First-principles data

Sn2TeO5 [C2/c] was studied in GGA-PBE, where its directional harmonic mean hole mass ⟨1/mh*⟩⁻¹ equals 0.962 m_0.